DFT results

When a Ga atom (bonded to 4 O; 2.60 Å from the defect) at an O vacancy (charge +2; the missing O was bonded to 2 In and 1 Ga; nearest metals In at 2.5 Å, In at 2.6 Å, Ga at 2.6 Å, Ga at 3.2 Å and Zn at 3.2 Å) in melt-quenched amorphous InGaZnO4 (quench rate 3 K/ps) is calculated with LAK on r2SCAN geometries (remark: such values missed their lab check; a learned potential made the glass), the ⁷¹Ga quadrupole coupling constant (C_Q) is -28.9 MHz.